Simulation summary

compound; space group; theory; density of states within about 0.4 eV of the Fermi level [states/eV per atom]
ordered Sn₂.₅Si₀.₅C; Pm; vdW-DF2; 0.303